First-principles data

crystal & system & theory & remark & energy of the saddle point relative to the starting site (without zero-point energy) [eV] \\
\hline
N diffusion into the Si/Ti-terminated Ti$_5$Si$_3$(0001) surface & most weakly bound N adatom at a coverage of 10.4 atoms/nm² (5 per cell), the rest remaining adsorbed, from its most stable surface site to its most stable subsurface site within 2.15 Å of the surface & RPBE on rescaled rev-vdW-DF2 geometries & not checked against measurements; metastable, as a structure with one of the layer's atoms under the surface lies lower; the highest saddle may be that of a move along the surface; not the effective barrier, as the route passes a lower minimum that would trap the atom & 0.05 \\
diffusion of subsurface C toward the W(100) surface & carbon at 1.2 atoms per nm², moving from its lowest energy minimum at depths of 2.15 to 4.3 Å to its lowest at depths up to 2.15 Å & r²SCAN+rVV10 on rescaled rev-vdW-DF2 geometries & not checked against measurements; not the effective barrier, as the route passes a lower minimum that would trap the atom & 1.87 \\
outward diffusion of O on Si-terminated TiSi$_2$ (C49) (021) & axes a < c < b, the most weakly bound atom of an adsorbed layer of 9.8 O atoms/nm² (8 per cell), with the others left on the surface, from its most stable site up to 2.37 Å deep to that on the surface & RPBE on rescaled rev-vdW-DF2 geometries & not checked against measurements; the real surface would probably be partly covered by its own adatoms; the layer reconstructs the surface, and other reconstructions may be lower; a whole plane shifted sideways, so it may depend on the slab's size; metastable, as a structure with another adatom moved lies over 1 eV lower; the highest saddle may be that of a move along the surface; not the effective barrier, as the route passes a lower minimum that would trap the atom & 0.32 \\
outward P diffusion at Al$_3$Ta(110) (Al-terminated) & 1.4 P atoms/nm² coverage, out of the favoured site 2.15 to 5 Å below the surface into the favoured surface site & RPBE on rescaled rev-vdW-DF2 geometries & not checked against measurements; metastable, as a structure with a displaced host atom lies over 1 eV lower; the saddle leads to a state with a displaced host atom; not the effective barrier, as the route passes a lower minimum that would trap the atom & 0.32 \\
outward diffusion of O at the Si-terminated TaSi2(10-12) surface & the most weakly bound atom of an adsorbed layer of 4.9 O atoms/nm² (5 per cell), with the others left on the surface, from its most stable site 2.15 to 4.3 Å deep to that up to 2.15 Å deep & BEEF-vdW on rescaled rev-vdW-DF2 geometries & not checked against measurements; not the effective barrier, as the route passes a lower minimum that would trap the atom & 0.32 \\
outward Cl diffusion at PtSi(011) (Si-terminated) & axes b < a < c, 1.3 Cl atoms/nm², from its most stable site 2.37 to 4.73 Å deep to that on the surface & rev-vdW-DF2 & not checked against measurements; metastable, as a structure with a displaced host atom lies lower; the saddle leads to a state with a displaced host atom; not the effective barrier, as the route passes a lower minimum that would trap the atom & 0.22 \\
outward Cl diffusion at IrSi(011) (Si-terminated) & axis setting b < a < c, 1.3 Cl atoms nm⁻², from the most stable site in the 2.15–4.3 Å depth window to that in the 0–2.15 Å window & r²SCAN+rVV10 on rescaled rev-vdW-DF2 geometries & not checked against measurements; a whole plane shifted sideways, so it may depend on the slab's size; metastable, as a structure with a displaced host atom lies lower; the saddle leads to a state with a displaced host atom; not the effective barrier, as the route passes a lower minimum that would trap the atom & 1.33 \\
Cl diffusion toward the bulk at the Ti(0001) surface & chlorine at 1.9 atoms per nm², moving from its lowest energy minimum at depths up to 2.15 Å to its lowest at depths of 2.15 to 4.3 Å & BEEF-vdW on rescaled rev-vdW-DF2 geometries & not checked against measurements; magnetic, but relaxed without spin; a whole plane shifted sideways, so it may depend on the slab's size; not the effective barrier, as the route passes a lower minimum that would trap the atom & 1.27 \\